Simulation summary

Calculations on rhombohedral Zr2GaN(11-20) surface (R3m, no. 160) (8.1 Å film) with r2SCAN yield a surface energy of 1.83 J/m².
Calculations on tetragonal TiRh4Al5(110) surface (P4/mmm, no. 123) (6.3 Å film) with r2SCAN yield a surface energy of 2.02 J/m².